{"compound": "tetragonal Cu₅InSi", "space_group": "P4/mmm", "method": "r²SCAN", "heat of formation [eV/atom]": 0.02}